DFT results

* Si-terminated PtSi(011) surface with one Si atom at 3.1 Å depth replaced by Zr, indices refer to a cell with b < a < c: r2SCAN+rVV10 on rescaled rev-vdW-DF2 geometries (remark: the same calculation in rev-vdW-DF2 missed its lab check on pure metals) substitutional energy of Zr at the Si site (μ_Zr and μ_Si from the pure solids) -0.22 eV, E_seg (vs. equivalent site 5.1 Å deep, negative when this site is preferred) -0.50 eV